Computed values

[r2SCAN+rVV10] bare amorphous HfO2, reaction [C2H6N]* + HfCl4 → Cl* + [C2H6N]HfCl3* at a full inhibitor layer of (dimethylamino)trimethylsilane (bound by SiMe3(NMe2) → SiC3H9* + C2H6N*; 0.8 per nm²), 1.19 nm² cell (remark: not checked against measurements; one patch of a glass that a learned potential made; other bonds change too): overall reaction energy, separated reactants to separated products = -0.28 eV
[r2SCAN+rVV10] pristine W(110), reaction HfI4 → HfI3* + I* at a full inhibitor layer of bis(dimethylamino)dimethylsilane (bound by SiMe2(NMe2)2 → SiC4H12N* + C2H6N*; 1.3 per nm²), in-plane cell area 1.48 nm² (remark: not checked against measurements; the inhibitors move aside, over an unknown barrier): final-state energy with products adsorbed, relative to reactants at infinite separation = -1.60 eV
[optB88-vdW//rev-vdW-DF2] the reaction CH3C(C)O* + O* → CH2C(C)O* + OH* on Mo(321) (remark: not checked against measurements): reaction energy at infinite separation of the adsorbed species = 0.64 eV
[rev-vdW-DF2] the reaction CH2C(O)CHC(CH2)O* → CH2CCHC(CH2)O* + O* on Si-terminated PtSi(011) (axes b < a < c) (remark: not checked against measurements; the surface itself rearranges): reaction energy at infinite separation of the adsorbed species = 0.52 eV
[r2SCAN+rVV10] otherwise clean Si(001) 2×1 surface with one Ga atom in the nearest equivalent outermost-layer site not bonded to the site, reaction H* + H* → H2(g) (recombinative desorption) at neighbouring atoms of two dimers in one row (Si-H and Si-H), in-plane supercell area 2.36 nm² (remark: not checked against measurements; a bare dimer is flat rather than buckled in some state): reaction energy to the separated products = 1.96 eV, reaction energy with products still adsorbed = 2.14 eV
[optB88-vdW//r2SCAN+rVV10] pristine Co(0001), reaction Hf(NO3)4 → HfN4O12* (with its ring open), in-plane cell area 0.84 nm² (remark: not checked against measurements): ΔE_rxn (separated reactants → adsorbed products, surface annealed) = -4.33 eV
[optB88-vdW//rev-vdW-DF2] the reaction SiClN(CH3)2* → N(CH3)2* + SiCl* on Si-terminated IrSi(011) (axes b < a < c) (remark: not checked against measurements): reaction energy at infinite separation of the adsorbed species = 0.71 eV
[RPBE//r2SCAN+rVV10] bare α-Al2O3(0001), etch step *OH + *OH → *O + H2O(g) (H2O forming from OH and a neighbouring OH; once the site has reacted with 2 HF), 1.37 nm² cell (remark: not checked against measurements; other bonds change too; the initial surface may have a lower form): reaction energy to the separated products, at the best site found = 1.66 eV